Simulation summary

We ran PBEsol ΔSCF on r2SCAN+rVV10 geometries on a surface Hf atom (bonded to 6 O, and to O of the adsorbate; 2.3 Å below the adsorbate-free surface's top heavy atom; one of 2 alike) beside intact adsorbed acetone on amorphous HfO2 with a surface OH density of 6.7 nm⁻² (coverage 0.84 per nm²) (remark: its lab check passed, but had no case like this; one small patch, and a learned potential made the glass; its calibration, in a metal, may not carry over; a bond of the surface opens; less sure for a transition metal in a compound) and found that its Hf 4f7/2 BE (vs. E_vac of the adsorbate-free surface, one-point calibration to experiment) is 20.54 eV.